Calculated properties

Q: What does rVV10 give for HfS2 in C2/m, #12?
A: The compression modulus is 39 GPa.
As measured, HfS2 (P-3m1) has a bulk modulus of 31.9 GPa.

Q: What does r2SCAN give for NaCa3Bi2H(100) in Immm, #71 (6.9 Å thick layer)?
A: The work function φ is 3.47 eV.